First-principles data

Ge(100)-(2×1), with one OH and one H on each dimer, and every OH on the same side of the row, band of the Ge-O stretch of OH bonded to Ge (4 modes per cell) at the reacting site before the step O-H* + HfCl4 → O-HfCl3* + HCl, 1.3 nm² cell; rev-vdW-DF2; harmonic vibrational frequency (intensity-weighted average): 621 cm⁻¹
amorphous phase of In-Ga-Zn-O with 1:4:1 cation stoichiometry, hydroxyl's O at interstitial H (charge +1); LAK with a full core hole on r2SCAN geometries (remark: such values missed their lab check; a learned potential made the glass; some sites include a lasting rearrangement of the glass); 1σ spread of the O K-edge absorption centroid over 32 sites: 0.32 eV; centroid of the O K-edge X-ray absorption spectrum between 528 and 548 eV, broadened by 1 eV, aligned to the experimental peak of ZnO and averaged over the 7 sites where O is coordinated by 2 Ga: 539.61 eV; site-averaged O K-edge NEXAFS centroid for the 6 atoms with a first coordination shell of 1 Ga and 1 Zn (528–548 eV window, 1 eV broadening, calibrated to the experimental peak position of ZnO): 539.56 eV; site-averaged O K-edge NEXAFS centroid for the 6 atoms with a first coordination shell of 1 In and 1 Ga (528–548 eV window, 1 eV broadening, calibrated to the experimental peak position of ZnO): 539.40 eV; site-averaged O K-edge NEXAFS centroid for the 3 atoms with a first coordination shell of 1 In and 2 Ga (528–548 eV window, 1 eV broadening, calibrated to the experimental peak position of ZnO): 539.69 eV; 4-site mean of the normalised first moment M1/M0 of the O K-edge XAS for absorbers bonded to 1 In, 1 Ga and 1 Zn (528–548 eV integration window, 1 eV broadening, calibrated against the measured ZnO peak): 539.52 eV
β-phase Si3N4 (0001) surface with areal densities of 6.0 NH2/nm² and 6.0 NH/nm², band of the wag of NH2 bonded to Hf and Si (the highest in wavenumber of 3 such; one mode per cell) at the reacting site after the step N-HfCl3* + N2H4 → N-HfCl2(NHNH2)* + HCl (earlier: HfCl4 binds at N-H and loses Cl as HCl), 1.5 nm² cell; rev-vdW-DF2 (remark: not checked against measurements; the product may have lower forms); integrated IR absorption intensity per cell, polarised along the surface normal: 21 km/mol
the reaction CHCCCHCHO* + O* → CHCCCHCO* + OH* on Rh(100); harmonic transition-state theory on rev-vdW-DF2 (remark: this method missed its lab check on barriers); log10 of the forward rate constant in s⁻¹ at 200 °C, per site at unit coverages: 0.7; log10 of the forward rate constant in s⁻¹ at 300 °C, per site at unit coverages: 2.8; log10 of the forward rate constant in s⁻¹ at 400 °C, per site at unit coverages: 4.2; log₁₀(k_−1/s⁻¹), reverse step, per site with θ = 1 for each reacting adsorbate, T = 300 °C: -1.0